Calculated properties

optB86b-vdW run on TaIn3 (space group I4/mmm, no. 139) finished: density of states within about 0.2 eV of the Fermi energy = 0.344 states/eV per atom, avg. Fermi velocity v_F = 3.433 10⁵ m/s
LDA run on Fe5Ni (space group P4/mmm, no. 123), uniaxial [001] strain of +3% (remark: not the ground state) finished: density of states within about 0.2 eV of the Fermi energy = 0.886 states/eV per atom, degree of spin polarisation around E_F = -23.58 %, largest on-site spin moment = 2.450 μB
LDA run on Lu2SiS (space group R-3m, no. 166), using the Sc2SiS cell parameters finished: density of states within about 0.2 eV of the Fermi energy = 0.318 states/eV per atom, avg. Fermi velocity v_F = 4.411 10⁵ m/s
GGA-PBEsol run on Sr2Pt2InSi (space group P4mm, no. 99) finished: density of states within about 0.2 eV of the Fermi energy = 0.665 states/eV per atom, directionally averaged bare plasma frequency = 4.238 eV, intraband plasma frequency ω_p (E ∥ ab) = 4.697 eV, Drude plasma energy ħω_p along the c axis = 3.122 eV, directionally averaged resistivity–mean free path product = 14.25 10⁻¹⁶ Ω m², basal-plane ρλ = 11.64 10⁻¹⁶ Ω m²